compound & case & functional & product Si-O bond length (new bond) [Å] \\
\hline
low-cristobalite SiO2(101) carrying 4.9 single silanol (≡Si–OH) sites per nm² & etch step (*O)3Si(OCH3) + H2O(g) → (*O)3Si(OH) + CH3OH(g) (H2O replacing OCH3), A_cell = 1.63 nm² & r2SCAN+rVV10 & 1.63 \\